Simulation summary

formula  space group  case  method  remark  result
Sc4BiSb2  I-42d  -  GGA-PBEsol  -  density of states within about 0.4 eV of the Fermi energy 0.959 states/eV per atom
cubic YScPt2  Fm-3m  -  DFT-LDA  -  density of states within about 0.2 eV of the Fermi energy 0.635 states/eV per atom; average Fermi velocity 6.525 10⁵ m/s
monoclinic Y5SiTe5  C2/m  -  BEEF-vdW  doubtful: it includes the strain energy of another functional's geometry  E_f -1.31 eV per atom
monoclinic ordered Ba0.2Ca0.8Te(110) surface  C2/m  8.6 Å thick film  PBEsol+D3  doubtful: it includes the strain energy of another functional's geometry  surface energy per unit area 0.89 J m-2
rhombohedral Ag3SnSe3  R-3  -  HSE06 hybrid DFT  -  density of states within about 0.4 eV of the Fermi energy 0.251 states/eV per atom
WAl  Fd-3m  (110) surface, 8.8 Å film  r2SCAN+rVV10  -  theoretical E_gap 0.00 eV
rhombohedral Si6C  R3m  C(Si)^0 defect (site 5 of 12), 42-atom supercell, Si-rich conditions  PET-OMat-S (machine-learned potential)  -  energy of formation -1.51 eV
monoclinic ordered BiSbS1.5Te1.5  Pm  free-standing 2D crystal, 2-layer slab  rVV10  -  valence band maximum below the vacuum level 5.39 eV